a single P adatom on bare tetragonal W2N(001), of the β-Mo2N type was studied in transition-state theory on r²SCAN+rVV10 with rev-vdW-DF2's prefactor (remark: this method missed its lab check on barriers; a lower route may have been missed; the slab's magnetism may be an artefact; the surface is metastable, as it has a lower form), where its per-path rate constant for hopping in the direction with the second-lowest barrier at 25 °C equals 5.1e-27 s⁻¹, its per-path rate constant for hopping in the direction with the second-lowest barrier at 100 °C equals 3.6e-19 s⁻¹, its per-path rate constant for hopping in the direction with the second-lowest barrier at 250 °C equals 3.1e-10 s⁻¹ and its per-path rate constant for hopping in the direction with the second-lowest barrier at 400 °C equals 2.8e-05 s⁻¹.